DFT results

r2SCAN predicts that Bi2 Cr2 Ra1 in I4/mmm (at 2 GPa) has a change in volume of -4.421 %.

r2SCAN predicts that In3GaAs4 in I4/mmm (at 2 GPa) has a change in volume of -2.524 %.

r2SCAN predicts that Zr2CuAsP in P3m1 (at 10 GPa) has a change in volume of -6.339 %.

HSE06 predicts that Cu2 Lu1 O2 Sc1 Se2 in P4mm (at 10 GPa) has a change in volume of -8.589 %.

PBEsol gives α-alane (AlH3) (at 5 GPa) a change in volume of -9.862 %.

PBEsol predicts that Ag6 Co2 Ti3 Zr5 in I4mm (at 10 GPa) has a change in volume of -6.913 %.

r2SCAN predicts that Hg2 Mg4 S1 Te5 in P3m1 (at 2 GPa) has a change in volume of -3.562 %.

PBEsol predicts that MnNi2In3 in P4/mmm (at 4.5 GPa) has a change in volume of -3.438 %.

r2SCAN predicts that Nb3 Sb2 in R-3m (at 4 GPa) has a change in volume of -2.919 %.

r²SCAN+rVV10 predicts that C15Bi2O15W3 in P-1 (at 1.5 GPa) (remark: doubtful: two programs disagree under rVV10) has a change in volume of -8.605 %.

r2SCAN gives TlSe-type InGaSe2 (at 0.5 GPa) a change in volume of -1.664 %.

PBEsol predicts that Fe1 Mn1 Ni6 in P4/mmm (at 2 GPa) has a change in volume of -0.929 %.

PBEsol predicts that Ti2CoAl5 in P4/mmm (at 3 GPa) has a change in volume of -2.278 %.

HSE06 gives YTaN2O in P4mm (at 2.5 GPa) a change in volume of -5.777 %.

r2SCAN predicts that Cd3Zn2Se3Te2 in R3m (at 1 GPa) has a change in volume of -1.460 %.

r2SCAN gives C2 Se2 Sn1 Ti3 in P3m1 (at 4 GPa) a change in volume of -4.502 %.